DFT-r2SCAN run on Co2HfGe in Fm-3m, no. 225 finished: cobalt 3d density of states at the Fermi energy per eV per cobalt atom = 0.14, hafnium 5d density of states at the Fermi energy per eV per hafnium atom = 0.24, germanium 4s density of states at the Fermi energy per eV per germanium atom = 0.007, germanium 4p density of states at the Fermi energy per eV per germanium atom = 0.091
DFT-r2SCAN run on Y3ZnSi3 in Imm2, no. 44 finished: yttrium 4d density of states at the Fermi energy per eV per yttrium atom = 0.73, zinc 3d density of states at the Fermi energy per eV per zinc atom = 0.015, silicon 3p density of states at the Fermi energy per eV per silicon atom = 0.13
DFT-r2SCAN run on SrNi6Cu6 in Immm, no. 71 finished: strontium 4d density of states at the Fermi energy per eV per strontium atom = 0.17, nickel 3d density of states at the Fermi energy per eV per nickel atom = 0.97, copper 3d density of states at the Fermi energy per eV per copper atom = 0.13
DFT-r2SCAN run on La2IrPd3In2 in P3m1 finished: lanthanum 5d density of states at the Fermi energy per eV per lanthanum atom = 0.56, lanthanum 4f density of states at the Fermi energy per eV per lanthanum atom = 0.057, iridium 5d density of states at the Fermi energy per eV per iridium atom = 0.34, palladium 4d density of states at the Fermi energy per eV per palladium atom = 0.15, indium 5s density of states at the Fermi energy per eV per indium atom = 0.048, indium 5p density of states at the Fermi energy per eV per indium atom = 0.48
DFT-r2SCAN run on Ti2AgZn3 in P4/mmm finished: titanium 3d density of states at the Fermi energy per eV per titanium atom = 0.89, silver 4d density of states at the Fermi energy per eV per silver atom = 0.034, zinc 3d density of states at the Fermi energy per eV per zinc atom = 0.013
DFT-r2SCAN run on AcCrOSe2 in C2/m, no. 12 finished: chromium 3d density of states at the Fermi energy per eV per chromium atom = 0.21, actinium 6d density of states at the Fermi energy per eV per actinium atom = 0.013, actinium 5f density of states at the Fermi energy per eV per actinium atom = 0.007, oxygen 2p density of states at the Fermi energy per eV per oxygen atom = 0.002, selenium 4p density of states at the Fermi energy per eV per selenium atom = 0.072
DFT-r2SCAN run on AgSF in P-1 finished: silver 4d density of states at the Fermi energy per eV per silver atom = 0.12, sulfur 3p density of states at the Fermi energy per eV per sulfur atom = 0.25, fluorine 2p density of states at the Fermi energy per eV per fluorine atom = 0.028
DFT-r2SCAN run on TiZn12 in I4/mmm, no. 139 finished: titanium 3d density of states at the Fermi energy per eV per titanium atom = 1.04, zinc 3d density of states at the Fermi energy per eV per zinc atom = 0.005
DFT-r2SCAN run on CuIn2 in Fddd, no. 70 finished: copper 3d density of states at the Fermi energy per eV per copper atom = 0.081, indium 5s density of states at the Fermi energy per eV per indium atom = 0.11, indium 5p density of states at the Fermi energy per eV per indium atom = 0.29
DFT-r2SCAN run on AcInIO6 in P312, no. 149 finished: indium 5s density of states at the Fermi energy per eV per indium atom = 0.005, indium 5p density of states at the Fermi energy per eV per indium atom = 0.001, actinium 6d density of states at the Fermi energy per eV per actinium atom = 0.026, actinium 5f density of states at the Fermi energy per eV per actinium atom = 0.010, iodine 5p density of states at the Fermi energy per eV per iodine atom = 0.001, oxygen 2p density of states at the Fermi energy per eV per oxygen atom = 0.072
DFT-r2SCAN run on Sc6P3TeS2 in C2/m, no. 12 finished: scandium 3d density of states at the Fermi energy per eV per scandium atom = 0.65, phosphorus 3p density of states at the Fermi energy per eV per phosphorus atom = 0.056, tellurium 5s density of states at the Fermi energy per eV per tellurium atom = 0.003, tellurium 5p density of states at the Fermi energy per eV per tellurium atom = 0.088, sulfur 3p density of states at the Fermi energy per eV per sulfur atom = 0.061
r²SCAN+rVV10 run on Ba2ScPd3Sb4 in P-4m2 finished: barium 5d density of states at the Fermi energy per eV per barium atom = 0.19, scandium 3d density of states at the Fermi energy per eV per scandium atom = 0.51, palladium 4d density of states at the Fermi energy per eV per palladium atom = 0.30, antimony 5s density of states at the Fermi energy per eV per antimony atom = 0.027, antimony 5p density of states at the Fermi energy per eV per antimony atom = 0.34
DFT-r2SCAN run on LaCo2Al3 in Cmcm, no. 63 finished: lanthanum 5d density of states at the Fermi energy per eV per lanthanum atom = 0.49, lanthanum 4f density of states at the Fermi energy per eV per lanthanum atom = 0.042, cobalt 3d density of states at the Fermi energy per eV per cobalt atom = 0.49, aluminum 3p density of states at the Fermi energy per eV per aluminum atom = 0.14
DFT-r2SCAN run on HfPdAg in Cmcm, no. 63 finished: hafnium 5d density of states at the Fermi energy per eV per hafnium atom = 0.51, palladium 4d density of states at the Fermi energy per eV per palladium atom = 0.085, silver 4d density of states at the Fermi energy per eV per silver atom = 0.027
DFT-r2SCAN run on SmPtP in P-6m2, no. 187 finished: samarium 5d density of states at the Fermi energy per eV per samarium atom = 0.70, platinum 5d density of states at the Fermi energy per eV per platinum atom = 0.18, phosphorus 3p density of states at the Fermi energy per eV per phosphorus atom = 0.19
DFT-r2SCAN run on Ti5B2Te in I4/mcm, no. 140 finished: titanium 3d density of states at the Fermi energy per eV per titanium atom = 1.33, boron 2p density of states at the Fermi energy per eV per boron atom = 0.11, tellurium 5s density of states at the Fermi energy per eV per tellurium atom = 0.010, tellurium 5p density of states at the Fermi energy per eV per tellurium atom = 0.054
DFT-r2SCAN run on CaPd4Zn8 in I4/mmm finished: calcium 3d density of states at the Fermi energy per eV per calcium atom = 0.57, palladium 4d density of states at the Fermi energy per eV per palladium atom = 0.18, zinc 3d density of states at the Fermi energy per eV per zinc atom = 0.008
DFT-r2SCAN run on LaSc2 in R-3m, no. 166 finished: lanthanum 5d density of states at the Fermi energy per eV per lanthanum atom = 0.92, lanthanum 4f density of states at the Fermi energy per eV per lanthanum atom = 0.15, scandium 3d density of states at the Fermi energy per eV per scandium atom = 1.20
DFT-r2SCAN run on Hf4Bi2AsP in P-3m1, no. 164 finished: hafnium 5d density of states at the Fermi energy per eV per hafnium atom = 0.44, bismuth 6s density of states at the Fermi energy per eV per bismuth atom = 0.006, bismuth 6p density of states at the Fermi energy per eV per bismuth atom = 0.046, arsenic 4s density of states at the Fermi energy per eV per arsenic atom = 0.001, arsenic 4p density of states at the Fermi energy per eV per arsenic atom = 0.021, phosphorus 3p density of states at the Fermi energy per eV per phosphorus atom = 0.020
DFT-r2SCAN run on Co3Ni2Rh2 in C2/m finished: cobalt 3d density of states at the Fermi energy per eV per cobalt atom = 0.89, nickel 3d density of states at the Fermi energy per eV per nickel atom = 0.75, rhodium 4d density of states at the Fermi energy per eV per rhodium atom = 0.56
DFT-r2SCAN run on Hf3ZrN in Immm, no. 71 finished: hafnium 5d density of states at the Fermi energy per eV per hafnium atom = 0.95, zirconium 4d density of states at the Fermi energy per eV per zirconium atom = 0.81, nitrogen 2p density of states at the Fermi energy per eV per nitrogen atom = 0.073
DFT-r2SCAN run on SrPtGa2Si in Imm2 finished: strontium 4d density of states at the Fermi energy per eV per strontium atom = 0.34, platinum 5d density of states at the Fermi energy per eV per platinum atom = 0.28, gallium 4s density of states at the Fermi energy per eV per gallium atom = 0.044, gallium 4p density of states at the Fermi energy per eV per gallium atom = 0.23, silicon 3p density of states at the Fermi energy per eV per silicon atom = 0.27
DFT-r2SCAN run on Ba2ZnTcO6 in Fm-3m finished: barium 5d density of states at the Fermi energy per eV per barium atom = 0.090, zinc 3d density of states at the Fermi energy per eV per zinc atom = 0.013, technetium 4d density of states at the Fermi energy per eV per technetium atom = 2.26, oxygen 2p density of states at the Fermi energy per eV per oxygen atom = 0.30
DFT-r2SCAN run on CaRhPN in P4/nmm, no. 129 finished: calcium 3d density of states at the Fermi energy per eV per calcium atom = 0.11, rhodium 4d density of states at the Fermi energy per eV per rhodium atom = 0.23, phosphorus 3p density of states at the Fermi energy per eV per phosphorus atom = 0.17, nitrogen 2p density of states at the Fermi energy per eV per nitrogen atom = 0.15
DFT-r2SCAN run on Ti6Ru5Ga in Immm finished: titanium 3d density of states at the Fermi energy per eV per titanium atom = 0.42, ruthenium 4d density of states at the Fermi energy per eV per ruthenium atom = 0.12, gallium 4s density of states at the Fermi energy per eV per gallium atom = 0.004, gallium 4p density of states at the Fermi energy per eV per gallium atom = 0.091
DFT-r2SCAN run on HfNb2Ga2 in P4/mbm, no. 127 finished: hafnium 5d density of states at the Fermi energy per eV per hafnium atom = 0.70, niobium 4d density of states at the Fermi energy per eV per niobium atom = 0.96, gallium 4s density of states at the Fermi energy per eV per gallium atom = 0.006, gallium 4p density of states at the Fermi energy per eV per gallium atom = 0.10
DFT-r2SCAN run on MnZr2N3 in Immm, no. 71 finished: manganese 3d density of states at the Fermi energy per eV per manganese atom = 0.60, zirconium 4d density of states at the Fermi energy per eV per zirconium atom = 0.39, nitrogen 2p density of states at the Fermi energy per eV per nitrogen atom = 0.073
DFT-r2SCAN run on Ba8Ni3Si43 in R32, no. 155 finished: barium 5d density of states at the Fermi energy per eV per barium atom = 0.32, nickel 3d density of states at the Fermi energy per eV per nickel atom = 0.14, silicon 3p density of states at the Fermi energy per eV per silicon atom = 0.15
DFT-r2SCAN run on CrCo2Ni9 in P4/mmm, no. 123 finished: chromium 3d density of states at the Fermi energy per eV per chromium atom = 2.63, cobalt 3d density of states at the Fermi energy per eV per cobalt atom = 0.91, nickel 3d density of states at the Fermi energy per eV per nickel atom = 0.85
r²SCAN+rVV10 run on La8Ir3PTe4 in R-3m, no. 166 finished: lanthanum 5d density of states at the Fermi energy per eV per lanthanum atom = 0.82, lanthanum 4f density of states at the Fermi energy per eV per lanthanum atom = 0.077, iridium 5d density of states at the Fermi energy per eV per iridium atom = 0.11, phosphorus 3p density of states at the Fermi energy per eV per phosphorus atom = 0.18, tellurium 5s density of states at the Fermi energy per eV per tellurium atom = 0.010, tellurium 5p density of states at the Fermi energy per eV per tellurium atom = 0.13
DFT-r2SCAN run on YSc15Zr4 in P4/mmm finished: yttrium 4d density of states at the Fermi energy per eV per yttrium atom = 1.52, scandium 3d density of states at the Fermi energy per eV per scandium atom = 0.68, zirconium 4d density of states at the Fermi energy per eV per zirconium atom = 0.98
DFT-r2SCAN run on ErPd2Si in Pnma, no. 62 finished: erbium 5d density of states at the Fermi energy per eV per erbium atom = 0.42, palladium 4d density of states at the Fermi energy per eV per palladium atom = 0.14, silicon 3p density of states at the Fermi energy per eV per silicon atom = 0.32